Q: What does r2SCAN give for Nb5V (Cmmm)?
A: The Nb 4d electron count per atom (filled states) is 4.3, the centre of gravity of the occupied Nb 4d states with respect to the Fermi energy is -1.71 eV, the V 3d electron count per atom (filled states) is 3.8 and the centre of gravity of the occupied V 3d states with respect to the Fermi energy is -1.49 eV.